Task: estimate the optB86b-vdW result for a bilayer of α-In2Se3-type Al2Te3 (fourfold side up) on α-In2Se3-type Al2Te3 (fourfold side down) in AbBcA CaBbC stacking (sites lettered from the bottom, anions in capitals) (remark: not checked against measurements).
Answer: interlayer shear mode (SM) frequency for rigid layers 11.0 cm⁻¹ and ω<sub>LBM</sub> (rigid layers) 21.1 cm⁻¹